Computed values

cubic RuPtZnAl in F-43m, cubic, neutral aluminum vacancy, 32-atom supercell, elemental reference states by BEEF-vdW (remark: doubtful: it includes the strain energy of another functional's geometry) -> energy of formation 3.62 eV
Ir<sub>2</sub>ZnAl, (110) thin film, about 13 Å thick, with scandium in place of the outermost iridium by DFT (PBEsol) -> work function φ 2.88 eV
orthorhombic Ti<sub>2</sub>NbAl<sub>3</sub> in Cmmm, orthorhombic, neutral aluminum antisite on the niobium site, 36-atom supercell, elemental reference states by DFT (PBEsol) -> energy of formation 0.07 eV
TaSnSe2 in P-6m2, (11-20) surface, 5.1 Å film by r2SCAN+SOC -> work function φ 4.69 eV